Ru(CH2C(CH)CH2)(CO)3(ads) → Ru(CO)3(ads) + CH2C(CH)CH2(ads) on Ru(10-11) was studied in harmonic transition-state theory on RPBE//rev-vdW-DF2 (remark: only an estimate, as no saddle converged), where its 200 °C forward rate constant, log10(k/s⁻¹) equals 7.9, its 300 °C forward rate constant, log10(k/s⁻¹) equals 8.8 and its 400 °C forward rate constant, log10(k/s⁻¹) equals 9.4.
Within harmonic transition-state theory on r2SCAN+rVV10//rev-vdW-DF2, CCCCC* dissociation to CCC* + C2* on Al3Ti(110)-Al (remark: the same calculation in rev-vdW-DF2 missed its lab check on barriers) is found to have a 200 °C forward rate constant, log10(k/s⁻¹) of 2.8, a 300 °C forward rate constant, log10(k/s⁻¹) of 4.7, a 400 °C forward rate constant, log10(k/s⁻¹) of 6.1 and a log10 of the reverse rate coefficient in s⁻¹ per surface site at 300 °C, for unit coverages of the reacting species of -2.7.
the transfer of one hydrogen atom from a ligand of adsorbed Ir(acac)3 onto the Ir(111) surface to leave adsorbed Ir(CH3C(O)CC(CH3)O)(acac)2 (acac: acetylacetonate) was studied in harmonic transition-state theory on r2SCAN+rVV10//rev-vdW-DF2 (remark: the same calculation in rev-vdW-DF2 missed its lab check on barriers), where its 200 °C forward rate constant, log10(k/s⁻¹) equals 9.6, its 300 °C forward rate constant, log10(k/s⁻¹) equals 10.3, its 400 °C forward rate constant, log10(k/s⁻¹) equals 10.8, its log10 of the reverse rate coefficient in s⁻¹ per surface site at 300 °C, for unit coverages of the reacting species equals -0.8 and its log10 of the reaction probability per gas-surface collision at 300 °C equals 0.0.
BHF2* dissociation to BF2* + H* at the (111) surface of molybdenum was studied in harmonic transition-state theory on r2SCAN+rVV10//rev-vdW-DF2 (remark: the same calculation in rev-vdW-DF2 missed its lab check on barriers; no saddle was found on the path), where its 200 °C forward rate constant, log10(k/s⁻¹) equals 13.0, its 300 °C forward rate constant, log10(k/s⁻¹) equals 13.1, its 400 °C forward rate constant, log10(k/s⁻¹) equals 13.1, its log10 of the reverse rate coefficient in s⁻¹ per surface site at 300 °C, for unit coverages of the reacting species equals 10.3 and its log10 of the reaction probability per gas-surface collision at 300 °C equals 0.0.
Al(CH3)3* + ScCl3* -> Al(CH3)3Cl* + ScCl2* on Al/Sc-terminated Al3Sc (111) was studied in harmonic transition-state theory on RPBE//rev-vdW-DF2 (remark: only an estimate, as no saddle converged), where its log10 k_fwd (s⁻¹ per site, unit coverages) at 200 °C equals 1.6, its log10 k_fwd (s⁻¹ per site, unit coverages) at 300 °C equals 3.3 and its log10 k_fwd (s⁻¹ per site, unit coverages) at 400 °C equals 4.6.
the reaction SiCl2SiCl3* → SiCl3* + SiCl2* on Si-terminated hexagonal MoSi2(10-11) was studied in harmonic transition-state theory on RPBE//rev-vdW-DF2, where its 200 °C forward rate constant, log10(k/s⁻¹) equals 7.0, its 300 °C forward rate constant, log10(k/s⁻¹) equals 8.0, its 400 °C forward rate constant, log10(k/s⁻¹) equals 8.6 and its log10 of the reverse rate coefficient in s⁻¹ per surface site at 300 °C, for unit coverages of the reacting species equals 1.3.
Within harmonic transition-state theory on optB88-vdW//rev-vdW-DF2, the reaction of adsorbed RhCl(PF3)2 with adsorbed AlH3 to form adsorbed Rh(PF3)2 and AlH3Cl on Rh(111) (remark: the same calculation in rev-vdW-DF2 missed its lab check on barriers) is found to have a log10 k_fwd (s⁻¹ per site, unit coverages) at 200 °C of 8.9, a log10 k_fwd (s⁻¹ per site, unit coverages) at 300 °C of 9.5, a log10 k_fwd (s⁻¹ per site, unit coverages) at 400 °C of 10.0 and a log10 of the reverse rate coefficient in s⁻¹ per surface site at 300 °C, for unit coverages of the reacting species of 3.0.
the reaction OCCHCO* → CHCO* + CO* on Co(0001) was studied in harmonic transition-state theory on optB88-vdW//rev-vdW-DF2 (remark: the same calculation in rev-vdW-DF2 missed its lab check on barriers), where its 200 °C forward rate constant, log10(k/s⁻¹) equals 8.9, its 300 °C forward rate constant, log10(k/s⁻¹) equals 9.8, its 400 °C forward rate constant, log10(k/s⁻¹) equals 10.4 and its log10 of the reverse rate coefficient in s⁻¹ per surface site at 300 °C, for unit coverages of the reacting species equals 1.5.